{"compound": "planar-constrained hexagonal h-AlN with 33.3% of the cations replaced by In", "system": "clamped to the wurtzite phase's (0001) plane at 0% biaxial strain, one quasi-random Al32In16N48 cell", "method": "r²SCAN", "remark": "not checked against measurements", "energy relative to the wurtzite film [meV per formula unit]": 519.7}
{"compound": "amorphous InGaZnO4 of low density (5.24 g/cm³)", "system": "Zn atom (bonded to 5 O; to 4 O without the defect; 2.65 Å from the defect) at interstitial H (charge -1; as a hydroxyl; nearest metals Zn at 2.7 Å, In at 2.7 Å, Ga at 3.0 Å, Ga at 3.1 Å and In at 3.2 Å)", "method": "r²SCAN", "remark": "such values missed their lab check; a learned potential made the glass; metals trap two of the electrons, and in HSE06 such forms are almost never as stable as charge +1; includes a lasting rearrangement of the glass", "⁶⁷Zn quadrupole coupling constant (C_Q) [MHz]": 26.5, "asymmetry η_Q of the quadrupole coupling tensor": 0.64}
{"compound": "the reaction Ti(CH3CH(CH3)O)4(g) + 5/2 [AlH(CH3)2]2(g) → TiAl(s) + 4 Al(CH3CH(CH3)O)(CH3)2(g) + 3/2 H2(g) + 2 CH4(g)", "method": "r2SCAN+rVV10//rev-vdW-DF2", "remark": "this method missed its lab check, putting depositions too far uphill", "E_elec(products) − E_elec(reactants) [eV]": 0.49, "Gibbs free energy of reaction at 200 °C and 1 bar partial pressure of each gas [eV]": -2.21, "Gibbs free energy of reaction at 300 °C and 1 bar partial pressure of each gas [eV]": -2.77, "Gibbs free energy of reaction at 400 °C and 1 bar partial pressure of each gas [eV]": -3.32}
{"compound": "hydroxylated monoclinic HfO2(001), with 7.6 bridging OH per nm²", "system": "band of the Hf-Cl stretch of Cl bonded to two Hf (mixed with the skeletal bend at Hf bonded to Cl and six O; one mode per cell) at the reacting site after the step O-H* + HfCl4 → O-HfCl3* + HCl, 1.1 nm² cell", "method": "r2SCAN+rVV10", "remark": "the product may have lower forms", "⟨d⟩ of the stretching bonds [Å]": 2.421, "Cartesian interatomic force constant along the bond [eV/Å²]": 8.4}
{"compound": "a-MgSiO3", "system": "reaction Si-O + HF → Si-F + H-O of one molecule with one Si-O bond, at one 1.62 Å bond picked for a low product, with the attacked Si bonded to 4 O, and the leaving O to 1 Si and 2 Mg at angles of 91° and 170° to the bond", "method": "PBE0-D3(BJ) on r2SCAN+rVV10 geometries", "remark": "a learned potential made the glass; the molecule splits at another bond first", "calculated product-state energy gap of the cell at the Gamma point [eV]": 6.39}
{"compound": "β-Ga2O3", "space_group": "C2/m", "system": "O-site vacancy, charge +1, spin 1/2, on the O site with 3 Ga at a mean 1.91 Å, about Cs symmetry, nucleus: O with 3 Ga at 1.84 to 1.96 Å, 3.55 Å from the atom with the most spin, mean of 2 alike", "method": "r2SCAN on HSE06 geometries", "remark": "this charge is never the stable one; in a test radical the isotropic part was over 25% off the all-electron value", "¹⁷O Fermi contact term [MHz]": -11.7, "axial component of the ¹⁷O hyperfine tensor, (A∥ − A_iso)/2 [MHz]": -2.02}
{"compound": "NH2N* on the Mo/N-terminated β-Mo2N(001) surface", "method": "rev-vdW-DF2", "net QTAIM charge on the adsorbate [e]": -0.82, "ΔΦ upon adsorption (1 adsorbate per 1.08 nm²) [eV]": -0.55, "top harmonic vibrational frequency of the adsorbed species [cm⁻¹]": 3420}
{"compound": "gas-phase dissociative ionization e⁻ + phenol → OPh⁺ + H + 2 e⁻", "method": "r2SCAN-D4//ωB97X-D3(BJ)", "minimum energy thermochemically required for the reaction at 0 K [eV]": 12.26}
{"compound": "hafnium adatom on the aluminum-terminated (101) face of D022-type Al3Hf", "system": "ideal cut, lowest-energy termination", "method": "r2SCAN + transition-state theory with r2SCAN vibrations", "remark": "this method missed its lab check on pure metals' adatoms; its lowest form is Hf on Al's site plus Al adatom; a lower path may exist; may include the magnetism of the slab's underside; uses lower magnetic states in which it wasn't relaxed", "log₁₀(D_⊥ / cm² s⁻¹) of the defect at 300 °C, perpendicular to [010]": -15.0, "log10 of the surface diffusion coefficient for mass transport times layer thickness, δD_s in cm³/s, at 100 °C across [010] for the stoichiometric crystal": -48.1, "log10 of the surface diffusion coefficient for mass transport times layer thickness, δD_s in cm³/s, at 300 °C across [010] for the stoichiometric crystal": -34.8, "log10 of the surface diffusion coefficient for mass transport times layer thickness, δD_s in cm³/s, at 400 °C across [010] for the stoichiometric crystal": -31.1}
{"compound": "gaseous Pd(C5Me5)2", "method": "ωB97M-V//PBE0-D3(BJ)", "remark": "a ground state's spin is unsure", "energy of the triplet above the singlet [kJ/mol]": 10.2}
{"compound": "CoSi2", "space_group": "Fm-3m", "system": "interstitial O", "method": "r²SCAN", "ΔV_rel, 192-site supercell [Å^3]": 10.4, "minimum interatomic distance between the defect atom and Si [Å]": 1.65, "Q_Bader(O), defect atom [e]": -1.69}
{"compound": "reaction RhCl(PF3)2(g) + 2 O3(g) → Rh(s) + 2 POF3(g) + 1/2 Cl2(g) + 2 O2(g)", "method": "ωB97M(2) with measured sublimation enthalpies", "remark": "the same calculation in ωB97M-V missed its lab check", "298 K reaction enthalpy [eV]": -8.84}